Computed values

rhombohedral trinickel diselenide (0001) surface, film thickness 19.0 Å by DFT (LDA) → average DOS within approximately ±0.2 eV of the Fermi level 0.655 states/eV per atom
cubic AlFeHfPt (110) surface (space group F-43m, #216), film thickness 8.7 Å by mBEEF → average DOS within approximately ±0.2 eV of the Fermi level 0.591 states/eV per atom, DOS spin polarization near E_F -28.16 %, largest atomic spin magnetic moment 2.576 μB
tetragonal Al2CrGa (space group I4/mmm, #139), Al_Ga^{×}, calculated in a cell of 32 atoms by DFT-PBEsol → average DOS within approximately ±0.4 eV of the Fermi level 0.383 states/eV per atom, net spin magnetization integrated over the cell 0.019 μB, largest atomic spin magnetic moment 1.672 μB
PtIn2 (space group Fm-3m), Ta substituting for Pt, 1 in 8 by TPSS → average DOS within approximately ±0.4 eV of the Fermi level 0.459 states/eV per atom